Computed values

Compound, Theory, Remark, Total dielectric constant (electronic + ionic)
glassy In0.68Ga0.32Ox, r2SCAN meta-GGA, a learned potential made the glass, 15.8